Computed values

| Compound | Space group | System | Theory | Remark | Result |
|---|---|---|---|---|---|
| hexagonal magnesium boron nitride | - | at 4 GPa | LDA | - | theoretical smallest direct gap 1.462 eV |
| Cs₂BaPtO₄ | I4̄m2, No. 119 | - | MACE-MPA-0 (machine-learned potential) | without LO-TO splitting | top zone-centre optical mode 614 cm^-1 |
| MgPbSSe | R3m, No. 160 | - | HSE | - | theoretical band-gap energy 1.27 eV |
| YAgO | P4/nmm, No. 129 | - | SevenNet-l3i5 (machine-learned potential) | - | formation energy from the elements -1.94 eV/atom |
| RuTi₃CN | Amm2, No. 38 | lattice parameters set to HfTi₃CN values | HSE | - | theoretical band-gap energy 0.00 eV |
| CaCuPtSi₂ | I4̄m2, No. 119 | (001) biaxial strain, ε = +2.4% | r2SCAN+SOC | - | density of states within about 0.2 eV of the Fermi energy 0.406 states/eV per atom; total energy per atom referenced to zero strain 9.676 meV per atom; direction-averaged in-plane stress σ_ip (positive for tension) 3.780 GPa |
| ordered SrS₀.₅Se₀.₅ | R3̄m, No. 166 | - | GGA-PBEsol | - | formation energy from the elements -2.14 eV/atom |
| TaWMo2P4 | Pmm2 | - | AM05 | doubtful: it includes the strain energy of another functional's geometry | formation energy from the elements -0.74 eV/atom |
| MgCuZn | Pm, No. 6 | - | PET-MAD-S 1.6 (machine-learned potential) | doubtful; without LO-TO splitting | top zone-centre optical mode 307 cm^-1 |
| LaLu₅WO₁₂ | P1, No. 1 | - | GGA-PBEsol | - | bulk modulus K 150 GPa |
| RbAuH₂I₄ | I222, No. 23 | - | HISS | - | frequency of the lowest Γ-point optical mode (negative values denote imaginary frequencies) -424.8 cm^-1 |
| ScZr₂MgN | P4/mmm, No. 123 | - | GGA-PBEsol | without LO-TO splitting | top zone-centre optical mode 530 cm^-1 |